formula, space group, system, theory, remark, result, measured
trimagnesium diphosphide, P-3m1, -, WC, doubtful: it includes the strain energy of another functional's geometry, formation energy from the elements -0.68 eV per atom, "Mg3P2 (Ia-3): formation enthalpy -464.6 kJ/mol, or -0.9631 eV/atom (298 K, relative to white phosphorus)"
IrAg7, Fm-3m, +1.5% biaxial strain in the (001) plane, r²SCAN, without LO-TO splitting, maximum zone-center phonon frequency (no LO-TO splitting) 181 cm⁻¹, -
ZrNi4Ag, F-43m, +2.4% biaxial strain in the (001) plane, HSE06, -, electronic DOS in a window of about ±0.2 eV centered on the Fermi energy 0.404 states/eV per atom, -
Zn2In3GaO8, R-3m, -, PET-OMAD-S (machine-learned potential), -, lowest zone-centre optic mode frequency (negative when imaginary) 77.20 cm⁻¹; lattice thermal conductivity (κ_xx + κ_yy + κ_zz)/3 at 300 K 12.53 W/m-K; phonon thermal conductivity κ_ph in the plane normal to c at 300 K 11.94 W/m-K; phonon thermal conductivity along the c-axis at 300 K 13.70 W/m-K; average κ_L at 300 K (isotopically pure) 12.65 W/m-K, -